Calculated properties

Mg3SSe2 (Immm, no. 71), (001) in-plane biaxial strain of +2%, no out-of-plane cell relaxation | DFT-LDA | energy relative to the unstrained cell 7.900 meV/atom | mean in-plane stress, positive in tension 3.163 GPa
In3Al2P3As2 (Imm2), +2% biaxial strain in the (001) plane | optB86b-vdW | energy relative to the unstrained cell 5.385 meV/atom | mean in-plane stress, positive in tension 1.713 GPa
BeCd2Te3 (P3m1, no. 156), -2.4% (0001) biaxial strain | r2SCAN meta-GGA | energy relative to the unstrained cell 8.607 meV/atom | mean in-plane stress, positive in tension -1.913 GPa
In7P2As3Sb2 (R3m), -2.25% uniaxial strain along [1-100] | DFT (PBEsol) | energy relative to the unstrained cell 2.755 meV/atom | uniaxial stress, positive in tension -1.418 GPa
Cu4Zr2Se3S3 (Cm, no. 8), -1.5% (001) biaxial strain | PET-MAD-S 1.6 (machine-learned potential) | energy relative to the unstrained cell 3.065 meV/atom | mean in-plane stress, positive in tension -1.629 GPa
Si5C3 (R3m), -1% uniaxial strain along [0001] | Tersoff (force field) | energy relative to the unstrained cell 1.456 meV/atom | uniaxial stress, positive in tension -3.892 GPa
MgZn3Se2Te2 (P3m1), -3.6% biaxial strain in the (0001) plane, other dimensions held | r2SCAN meta-GGA | energy relative to the unstrained cell 27.58 meV/atom | mean in-plane stress, positive in tension -4.971 GPa
Cs4TlI4Cl (I4, no. 79), uniaxially strained by +0.8% along [100] | DFT (PBEsol) | energy relative to the unstrained cell 0.160 meV/atom | uniaxial stress, positive in tension 0.127 GPa
SnGeSeTe (P21/m, no. 11), +2% [010] uniaxial strain, lateral dimensions fixed | DFT-LDA | energy relative to the unstrained cell 2.533 meV/atom | uniaxial stress, positive in tension 1.504 GPa
SnSi3 (P-4m2, no. 115), uniaxially strained by +1.5% along [100] | DFT-LDA | energy relative to the unstrained cell 1.940 meV/atom | uniaxial stress, positive in tension 1.798 GPa
Hf2ZrS2Se4 (C2/m, no. 12), -2% (001) biaxial strain | rVV10 | energy relative to the unstrained cell 4.941 meV/atom | mean in-plane stress, positive in tension -1.667 GPa
NaScPb2O6 (R3, no. 146), +1% (10-10) biaxial strain | MACE-MPA-0 (machine-learned potential) | energy relative to the unstrained cell 1.348 meV/atom | mean in-plane stress, positive in tension 1.532 GPa